First-principles data

Q: What does r2SCAN+rVV10 give for Rb2PtP2 (space group No. 63) (element: Rb)?
A: The lowest phonon frequency among zone-center optical and cell-doubling modes (dispersion-corrected r2SCAN) is 29 cm-1.

Q: What does GGA-PBEsol give for Y7Pt3 (space group No. 186)?
A: The crystal density is 7.81 g cm⁻³ and the Fermi-level density of states is 1.64 per eV per atom.